{"formula": "Cu(111) (clean surface)", "case": "surface Cu atom (bonded to 9 Cu, and to Cl of the adsorbate; 0.1 Å above the adsorbate-free surface's top heavy atom) beside intact adsorbed HfCp2Cl2, surface coverage 1.14 nm⁻²", "xc": "r2SCAN ΔSCF on r2SCAN+rVV10 geometries", "remark": "its lab check passed, but had no case like this", "Cu 2p3/2 binding energy (referenced to the Fermi level, calibrated to one measured line) [eV]": 932.56, "XPS chemical shift of Cu 2p3/2 from the substrate component [eV]": -0.25, "ΔBE_initial(Cu 2p3/2) vs. substrate peak [eV]": -0.32, "Cu 2p3/2 XPS shift due to final-state effects, measured from the substrate's own peak [eV]": 0.07}
{"formula": "wurtzite-type AlN with scandium substituted on 25% of the cation sites", "case": "(0001) film, 0% epitaxial strain, one Al₃₆Sc₁₂N₄₈ SQS supercell", "xc": "r2SCAN+rVV10", "effective coordination number of aluminum": 4.0, "average bond length of Al [Å]": 1.902, "effective coordination number of scandium": 4.0, "average bond length of Sc [Å]": 2.072, "effective coordination number of nitrogen": 3.8, "average bond length of N [Å]": 1.930}
{"formula": "non-crystalline Nb₂O₅", "case": "one Ar atom, lowest-energy site in one cell, centered 2.61 Å from the nearest atom of the pristine glass, shortest contact Ar–O 2.77 Å", "xc": "r2SCAN on r2SCAN+rVV10 geometries", "remark": "not checked against measurements; a learned potential made the glass", "E(host + dissolved gas) − E(host) − E(free gas) [eV]": 0.52}
{"formula": "pair of neutral Si and K atoms in vacuum", "case": "lowest-energy state found, separate α and β spatial orbitals", "xc": "scalar-relativistic r2SCAN", "net number of unpaired electrons at 0.45 Å": 1, "net number of unpaired electrons at 0.5 Å": 1, "net number of unpaired electrons at 0.6 Å": 1, "net number of unpaired electrons at 0.7 Å": 1, "net number of unpaired electrons at 0.8 Å": 3, "net number of unpaired electrons at 0.9 Å": 3}
{"formula": "pair of neutral Sb and Os atoms in vacuum", "case": "lowest-energy state found, separate α and β spatial orbitals", "xc": "scalar-relativistic r2SCAN", "remark": "spin-contaminated, so the true ground state's may differ", "net number of unpaired electrons at 0.45 Å": 1, "net number of unpaired electrons at 0.5 Å": 1, "net number of unpaired electrons at 2.2 Å": 1}
{"formula": "reaction 2 Ir(EtCp)(cod)(g) + 9 Al(CH3)3(g) → Ir2Al9(s) + 57/2 C2H4(g) + 9/2 H2(g)", "case": "cod: 1,5-cyclooctadiene", "xc": "CCSD(T) with measured sublimation enthalpies and rev-vdW-DF2's formation energy of the solid", "ΔrH(298 K) [eV]": 12.11}
{"formula": "hydroxylated monoclinic HfO₂(1̄11) surface (2.3 terminal OH/nm², 2.3 bridging OH/nm²)", "case": "C atom (in C7H9Ru; bonded to 3 C and Ru) of the adsorbed product of the step O-H* + Ru(EtCp)(dmpd) → O-Ru(EtCp)* + Hdmpd (dmpd = 2,4-dimethylpentadienyl), surface coverage 0.76 nm⁻²", "xc": "PBEsol ΔSCF on r2SCAN+rVV10 geometries", "remark": "not checked against measurements; the product may have lower forms", "core-level C 1s binding-energy shift (relative to C bonded to 3 C and Ru in gaseous Ru(EtCp)(dmpd), 1.42, 1.43, 1.50 and 2.23 Å from its heavy neighbours) [eV]": -0.03}
{"formula": "H-passivated Si(110)", "case": "reaction CH3(g) + H* → CH4(g) (abstraction by a radical) at a surface Si atom, periodic cell with a 1.25 nm² cross section", "xc": "r2SCAN+rVV10", "remark": "its k-points omit Γ, so the gap may be too wide", "calculated initial band gap Eg of the thin slab with its surface states [eV]": 2.07, "calculated E_gap (thin slab, incl. surface states, TS) [eV]": 1.94, "calculated band gap of the thin slab after the reaction step (surface states included, any gas-phase product removed) [eV]": 1.21}
{"formula": "gaseous molybdenum hexafluoride (MoF6)", "case": "Mo atom (bonded to 6 F), gas phase, single molecule", "xc": "r2SCAN ΔSCF on r2SCAN+rVV10 geometries", "remark": "its lab check passed, but lacked some of these elements; functionals disagree widely; less sure for a transition metal in a compound", "core-level Mo 3d5/2 binding-energy shift (relative to Mo bonded to 6 C in gaseous hexacarbonylmolybdenum) [eV]": 8.82, "initial-state part of the Mo 3d5/2 shift (relative to Mo bonded to 6 C in gaseous hexacarbonylmolybdenum) [eV]": 7.49, "final-state (screening) part of the Mo 3d5/2 shift (relative to Mo bonded to 6 C in gaseous hexacarbonylmolybdenum) [eV]": 1.33}
{"formula": "amorphous In-Ga-Zn oxide (In:Ga:Zn = 1:4:1)", "case": "Ga atom (bonded to 4 O; 3.58 Å from the defect) at interstitial H (charge +1; as a hydroxyl; nearest metals Ga at 2.5 Å, Zn at 2.5 Å, In at 3.0 Å, Ga at 3.4 Å and In at 3.4 Å)", "xc": "DFT (r2SCAN)", "remark": "such values missed their lab check; a learned potential made the glass", "⁷¹Ga quadrupole coupling C_Q (eQV_zz/h) [MHz]": 19.4, "EFG asymmetry parameter η": 0.38}
{"formula": "Si at the Σ19 (116)[1-10] symmetric tilt grain boundary in bcc Mo", "case": "substituting for Mo, 1.63 solute atoms per nm²", "xc": "LAK + Landauer transport", "remark": "the same calculation in r2SCAN missed its lab check on pure metals' clean boundaries; may not be converged", "excess specific resistance relative to the clean boundary [fΩ m²]": 0.038, "Sharvin-corrected specific resistance [fΩ m²]": 0.935, "mean electron reflection probability [%]": 52.7, "Landauer–Büttiker conductance per unit area [×10¹⁵ S/m²]": 0.5632}
{"formula": "splitting of chemisorbed SiH₂Br₂ into adsorbed SiHBr₂ and a hydrogen adatom on Si-terminated WSi₂(112) with the tetragonal structure", "xc": "r2SCAN+rVV10//rev-vdW-DF2", "remark": "the same calculation in rev-vdW-DF2 missed its lab check", "energy barrier for the surface reaction from the adsorbed initial state [eV]": 0.49, "transition-state level on the energy profile, with the gas-phase reactant as zero [eV]": 0.01}
{"formula": "amorphous oxide with a metal composition of In:Ga:Zn = 2:2:1", "case": "O atom (bonded to 1 In and 2 Ga; 3.66 Å from the defect) at interstitial H (charge -1; as a hydroxyl; nearest metals Ga at 2.4 Å, Zn at 2.4 Å, Ga at 2.6 Å, In at 2.8 Å and Zn at 2.9 Å)", "xc": "DFT (r2SCAN)", "remark": "not checked against measurements; a learned potential made the glass; it may ionize in a larger cell; metals trap two of the electrons, and in HSE06 such forms are almost never as stable as charge +1; without the cell's charged background, about 0.2 eV higher per unit of positive charge; with the core hole its sign may differ", "initial-state O 1s binding energy relative to the average for oxygen in the defect-free film [eV]": 0.04, "initial-state O 1s core-level binding energy shift relative to the same atom in the defect-free structure [eV]": -0.12}
{"formula": "C-type Y₂O₃", "case": "C diffusing interstitially, path: the lowest for long-range travel, charge +4", "xc": "DFT (PBEsol)", "remark": "a rival form or path lies close; not checked against measurements", "activation volume for migration (positive when the barrier increases with pressure) [Å3]": -3.3, "dE_m/dε for in-plane biaxial strain, (001) plane (ε > 0 in tension, min. over orientations) [meV/%]": -59, "rate of change of the diffusion barrier with equibiaxial tensile strain in the (001) plane, highest value over orientations [meV/%]": 82, "smallest signed change in migration barrier per unit tensile strain over all orientations, uniaxial stress along [110] [meV/%]": -43, "largest (most positive) strain coefficient of the migration energy among orientations, under uniaxial tension along [110] [meV/%]": 84}
{"formula": "gas-phase reaction Nb(N(CH3)2)5 → Nb(N(CH3)2)4 + N(CH3)2", "xc": "ωB97M-V//PBE0-D3(BJ)", "remark": "not checked against measurements", "ΔH_rxn at 298 K [kJ/mol]": 206.7}
{"formula": "gaseous GaMe(nBu)⁺", "case": "singlet, cation of: butyl(methyl)gallium", "xc": "ωB97X-D3(BJ)", "zero point energy (ZPE) [eV]": 4.338}
{"formula": "the reaction Ni(CH2CHCH2)2* → Ni(CH2CHCH2)* + CH2CHCH2* on Al/Ni-terminated NiAl(110)", "xc": "optB88-vdW//rev-vdW-DF2", "remark": "this method puts whole depositions too far uphill", "reaction energy with each species adsorbed separately [eV]": -0.46}
{"formula": "methylated amorphous SiO₂ with 2.8 Si-CH₃/nm² and 1.4 OH/nm² (model of SiOCH)", "case": "reaction Ru(tmm)(CO)3 → Ru(tmm)(CO)2* + CO (Ru(tmm)(CO)3 = tricarbonyl(trimethylenemethane)ruthenium) at a full inhibitor layer of butyltrihydroxysilane (bound by Si(nBu)(OH)3 → SiC4H11O3* + H*; 2.8 per nm²), cell footprint 1.45 nm², gas pressure set to 10 Pa", "xc": "transition-state theory on r2SCAN+rVV10", "remark": "not checked against measurements; a surface atom is drawn up, over an unknown barrier; an unconfirmed saddle; one patch of a glass that a learned potential made; the slab may have a lower form; with estimated vibrations", "common logarithm of the net per-site reaction rate in s⁻¹ at 150 °C, competition from other reactions ignored": -19.6, "common logarithm of the net per-site reaction rate in s⁻¹ at 250 °C, competition from other reactions ignored": -16.0, "common logarithm of the net per-site reaction rate in s⁻¹ at 350 °C, competition from other reactions ignored": -13.5}
{"formula": "reaction MeCpH* → (MeCp)* + H* on Si-terminated PtSi(011) (axes b < a < c)", "case": "MeCpH: 1-methylcyclopentadiene", "xc": "RPBE//rev-vdW-DF2", "energy barrier for the surface reaction from the adsorbed initial state [eV]": 1.07, "transition-state level on the energy profile, with the gas-phase reactant as zero [eV]": 0.06}
{"formula": "amorphous InGaZnO₄ (a-InGaZnO₄)", "case": "Zn atom (neighbours O at 1.96, 1.96 and 1.99 Å; H at 1.60 Å; nearest metal Ga at 2.91 Å; 1.6 Å from the defect) at an O vacancy holding two H (charge 0; as two H on metals; the missing O was bonded to 3 In and 1 Zn; nearest metals Zn at 1.9 Å, In at 2.2 Å, In at 2.2 Å, In at 2.3 Å and Zn at 3.0 Å)", "xc": "HSE06 on r2SCAN geometries", "remark": "such values missed their lab check; a learned potential made the glass", "C_Q(⁶⁷Zn) [MHz]": -12.9, "EFG asymmetry parameter η": 0.60}
{"formula": "H-covered Co(0001) (1 ML, fcc sites)", "case": "reaction BuSH → SBu* + H* (by S-H scission; BuSH = butanethiol), cell footprint 0.84 nm², gas pressure set to 10 Pa", "xc": "transition-state theory on r2SCAN+rVV10", "remark": "this method missed its lab check on sticking probabilities; assumes that the H is carried off", "common logarithm of the net per-site reaction rate in s⁻¹ at 150 °C, competition from other reactions ignored": -3.9, "common logarithm of the net per-site reaction rate in s⁻¹ at 250 °C, competition from other reactions ignored": -3.3, "common logarithm of the net per-site reaction rate in s⁻¹ at 350 °C, competition from other reactions ignored": -2.9, "common logarithm of the net per-site reaction rate in s⁻¹ at 450 °C, competition from other reactions ignored": -2.6}
{"formula": "gaseous InCl2(NiPr2)", "case": "name: dichloro(diisopropylamido)indium", "xc": "ωB97M-V//ωB97X-D3(BJ)", "cation relaxation energy (E_relaxed − E_neutral geometry) [eV]": -0.60, "anion relaxation energy (E_relaxed − E_neutral geometry) [eV]": -1.51}
{"formula": "the aqueous cleavage of the Si-O bond of Si(CH3)(OH)2-OH (a cluster model of a low-k organosilicate) by F⁻", "case": "3 further explicit waters, etchant at 1 mol/L, associative path", "xc": "ωB97M-V/C-PCM//B3LYP-D4", "remark": "this method missed its lab check", "free energy of the pre-reaction complex with respect to the isolated reactants at 25 °C [kJ/mol]": 1.2, "first transition-state free energy referenced to the reactants at infinite separation (silicon–fluorine bond formation, 25 °C) [kJ/mol]": 54.5, "Gibbs energy of the addition intermediate at 25 °C measured from the isolated reactants [kJ/mol]": 38.3, "ΔG(TS2, Si–O cleavage + H transfer) vs. separated reactants at 25 °C [kJ/mol]": 75.1, "ΔG(separated reactants → product complex) at 25 °C [kJ/mol]": 23.9}
{"formula": "CHFI⁻ formation by electron attachment to gas-phase CHFClI with loss of a neutral chlorine atom", "xc": "B2GP-PLYP-D3(BJ)//ωB97X-D3(BJ)", "remark": "not checked against measurements", "0 K thermochemical threshold energy [eV]": 1.86}